Computed values

pyrochlore Y2Ti2O7 (space group Fd-3m), (110) surface by r²SCAN -> specific surface energy 1.30 J/m2